First-principles data

Task: estimate the ωB97M-V/SMD//B3LYP-D4 result for the oxidation of the Si-Si bond in the silicon cluster model Si(OH)3-SiH3 by Br2 in aqueous solution (concerted oxidation with 3 additional explicit waters, etchant concentration 1 mol L⁻¹) (remark: this method missed its lab check).
Answer: electronic energy of the transition state relative to the separated reactants (2 Si-Br bonds form, Si-Si breaks and Br-Br breaks) 19.9 kJ/mol and electronic energy of the post-reaction complex with respect to the separated reactants -423.0 kJ/mol

Q: What does ωB97M-V/SMD//B3LYP-D4 give for oxidative attack by aqueous peroxyacetic acid on the Ge–H bond of the Ge model cluster GeH2(GeH3)-H (concerted oxidation with 3 additional explicit waters, etchant concentration 1 mol L⁻¹) (remark: this method missed its lab check; probably too high, as this functional overestimates saddles with a long O-O bond)?
A: The electronic energy of the transition state relative to the separated reactants (Ge-O forms, H-O forms, Ge-H breaks, O-O breaks and 2 H transfers) is 88.4 kJ/mol.

Q: What does ωB97M-V/SMD//B3LYP-D4 give for the aqueous oxidation of the Si-H bond of SiH(SiH3)2-H (a cluster model of silicon) by H2O2 with HCl (3 further explicit waters, etchant at 1 mol/L, its parts already together, one-step oxidation) (remark: this method missed its lab check; probably too high, as this functional overestimates saddles with a long O-O bond)?
A: The electronic energy of the transition state relative to the separated reactants (Si-O forms, H-O forms, Si-H breaks, O-O breaks and H transfer) is 97.8 kJ/mol.

Q: What does ωB97M-V/SMD//B3LYP-D4 give for oxidation by aqueous H2O2 of the Ge–H bond in SiGe modeled as a Ge(SiH3)(OH)2–H cluster (concerted oxidation with 3 additional explicit waters, etchant concentration 1 mol L⁻¹) (remark: this method missed its lab check; probably too high, as this functional overestimates saddles with a long O-O bond)?
A: The electronic energy of the transition state relative to the separated reactants (Ge-O forms, H-O forms, Ge-H breaks, O-O breaks and 4 H transfers) is 112.6 kJ/mol.

Task: estimate the ωB97M-V/SMD//B3LYP-D4 result for the oxidation of the Ge-Ge bond in the SiGe cluster model GeH(GeH3)(SiH3)-GeH3 by aqueous H2O2 (concerted oxidation with 3 additional explicit waters, etchant concentration 1 mol L⁻¹) (remark: this method missed its lab check; probably too high, as this functional overestimates saddles with a long O-O bond).
Answer: electronic energy of the transition state relative to the separated reactants (2 Ge-O bonds form, Ge-Ge breaks, O-O breaks and H transfer) 131.3 kJ/mol

Task: estimate the ωB97M-V/SMD//B3LYP-D4 result for aq. Br2 oxidation of InCl2(H2O)-AsH2 (In-As bond, InAs cluster model) (concerted oxidation with 3 additional explicit waters, etchant concentration 1 mol L⁻¹) (remark: this method missed its lab check; no saddle was found, so a constrained structure stands in for it; includes the metal's uptake of water; the metal may hold too few waters).
Answer: electronic energy of the transition state relative to the separated reactants (In-Br forms, As-Br forms, In-As breaks and Br-Br breaks) -41.6 kJ/mol

Q: What does ωB97M-V/SMD//B3LYP-D4 give for the oxidation of the Si-Si bond in the SiGeSn cluster model Si(SiH3)(SnH3)(OH)-SiH3 by aqueous H2O2 (concerted oxidation with 3 additional explicit waters, etchant concentration 1 mol L⁻¹) (remark: this method missed its lab check; probably too high, as this functional overestimates saddles with a long O-O bond)?
A: The electronic energy of the transition state relative to the separated reactants (2 Si-O bonds form, Si-Si breaks, O-O breaks and 4 H transfers) is 74.5 kJ/mol.